{"compound": "Hf2FeNi9", "space_group": "#123", "method": "PBEsol", "formation energy [eV per atom]": -0.35}
{"compound": "Sc3RuIr2Al3", "space_group": "#189", "system": "under uniaxial strain of -1.2% in the [0001] direction", "method": "r2SCAN", "volume [Å³ per atom]": 16.6}
{"compound": "InSc3N4", "space_group": "#160", "system": "+2.4% (0001) biaxial strain", "method": "evGW0@r2SCAN", "computed smallest direct gap [eV]": 2.543}
{"compound": "Zr7C3N4", "space_group": "#166", "method": "PET-MAD-S 1.6 (machine-learned potential)", "shear modulus (Hill average) [GPa]": 148.5, "Young's modulus (Hill average) [GPa]": 362.2, "elastic constant C11 [GPa]": 408.6, "elastic constant C12 [GPa]": 112.9, "elastic constant C13 [GPa]": 129.5, "elastic constant C33 [GPa]": 377.6}
{"compound": "Ti3Nb2V2N7", "space_group": "R3m", "method": "r2SCAN", "density of states within about 0.4 eV of the Fermi level [states/eV per atom]": 0.574}
{"compound": "NaBe4P3", "space_group": "R-3m", "method": "SevenNet-l3i5 (machine-learned potential)", "remark": "without LO-TO splitting", "highest zone-center phonon frequency [cm⁻¹]": 646}
{"compound": "CoCu2Al3", "space_group": "#123", "method": "SevenNet-0 (machine-learned potential)", "remark": "doubtful: it relaxed to a cell whose proportions differ from the given one's by over 8%; without LO-TO splitting", "highest zone-center phonon frequency [cm⁻¹]": 305}
{"compound": "MgLaNi2Ga2", "space_group": "#164", "system": "+1.6% (0001) biaxial strain", "method": "r2SCAN", "strain normal to the (0001) plane [%]": -0.939}
{"compound": "PbRuO3", "space_group": "#194", "method": "SevenNet-l3i5 (machine-learned potential)", "volume [Å³ per atom]": 13.0}
{"compound": "SrPbW2Se8", "space_group": "#82", "method": "evGW0@r2SCAN", "computed band gap [eV]": 1.44}
{"compound": "MnCo2Ni9", "space_group": "#139", "system": "I4/mmm atomic arrangement with 67% mixed pairs", "method": "MACE-MPA-0 (machine-learned potential)", "volume [Å³ per atom]": 11.1}
{"compound": "Al2Ga4SbPAs4", "space_group": "#8", "method": "PBEsol+D3(BJ)", "hole mass (harmonic mean over directions) [m_e]": 0.138}
{"compound": "C10H12N2", "space_group": "P21/c", "system": "at 0.5 GPa", "method": "r2SCAN+D3(BJ)", "hole mass (harmonic mean over directions) [m_e]": 1.889}
{"compound": "Al3VC2P2", "space_group": "P-3m1", "method": "r2SCAN", "formation energy [eV per atom]": -0.22}
{"compound": "InAl4Sb2As3", "space_group": "#119", "method": "LDA", "lowest optical phonon at the zone centre (negative if imaginary) [cm⁻¹]": 50.94}
{"compound": "HfRhPb", "space_group": "Pnma", "method": "r2SCAN+rVV10", "density of states within about 0.4 eV of the Fermi level [states/eV per atom]": 0.521}